First-principles data

r2SCAN+U predicts that In₂CrF₆ (indium chromium fluoride) (P-1) (at 300 K) has a frequency below which heat is carried in 100 nm grains (50%) of 54 cm-1 and a frequency below which heat is carried in 100 nm grains (90%) of 255 cm-1.
r2SCAN+rVV10 gives MgCd₃S₄ (magnesium cadmium sulfide) (P-43m) (at 300 K) a frequency below which heat is carried in 100 nm grains (50%) of 45 cm-1 and a frequency below which heat is carried in 100 nm grains (90%) of 85 cm-1.